Be3Cd2Zn2Te7 (space group R3m, #160) by MACE-MPA-0+D3(BJ) (machine-learned potential) (remark: without LO-TO splitting) => maximum zone-center phonon frequency (no LO-TO splitting) 492 cm⁻¹
Ca2PH (space group P3m1, #156) by vdW-DF-cx (remark: without LO-TO splitting) => maximum zone-center phonon frequency (no LO-TO splitting) 892 cm⁻¹